DFT results

InGaZnO4 (amorphous, quench rate = 3 K/ps), In atom (bonded to 5 O; 3.78 Å from the defect) at an O vacancy holding one H (charge -1; as H on metal; the missing O was bonded to 2 Ga and 1 Zn; nearest metals Zn at 1.4 Å, Ga at 1.4 Å, Ga at 2.0 Å, Zn at 3.4 Å and Zn at 3.7 Å); r²SCAN (remark: such values missed their lab check, which had only other elements; a learned potential made the glass; it may ionize in a larger cell; metals trap two of the electrons, and in HSE06 such forms are almost never as stable as charge +1); QCC C_Q for In-115 -138 MHz; EFG tensor asymmetry 0.75
TiSi2 in Cmcm, off-center F on Si's site, the 4c Si site whose nearest neighbor is Si at 2.38 Å; GGA-PBEsol (remark: not checked against measurements); E_f − E_f,min for F sites, Ti-rich limit bounded by zero native defect formation energy 0.00 eV; E_f − E_f,min for F sites, Si-rich limit bounded by zero native defect formation energy 1.13 eV; relative formation energy of F (most stable site = 0) at chemical potentials midway between the two limits 0.00 eV